Calculated properties

formula & system & method & shortest Mn-Cu distance [Å] & shortest Mn-Mn distance [Å] & Bader charge of the Mn solute [e] & expansion normal to the boundary, relative to the clean one [Å] & magnetic moment of the Mn solute [μB] \\
\hline
Mn impurity at the fcc Cu Σ9 (221)[1$\bar{1}$0] symmetric tilt GB & Cu-site substitution, solute areal density 5.21 nm⁻² & DFT-r2SCAN & 2.46 & 2.53 & 0.58 & 0.08 & 3.88 \\